Within r2SCAN+SOC, rocksalt indium monoselenide is found to have a volume of 25 Å³ per atom. Within r2SCAN+D3(BJ)-ATM, Ba₂CdTeO₆ in R-3, No. 148 (+2.4% (0001) biaxial strain) is found to have a static relative permittivity of 18.